DFT results

crystal  space group  system  theory  remark  result
Ag2ZnI4  Pmn21  Fe substituting for Zn, 1 in 4  r2SCAN meta-GGA  -  substitution energy 1.14 eV
YAu4  C2/m  substitutional silver impurity at the gold site (AgAu), substitution level 1/24  optB88-vdW  -  electronic DOS in a window of about ±0.4 eV centered on the Fermi energy 0.283 states/eV per atom
PbCdSn2S4  Pm  isolated sheet, 1-layer-thick film  DFT-LDA  doubtful: it includes the strain energy of another functional's geometry  enthalpy of formation -0.47 eV per atom
MoNiP  Pnma  (110) surface, 9.2 Å film  r2SCAN meta-GGA  -  surface formation energy 1.97 J m⁻²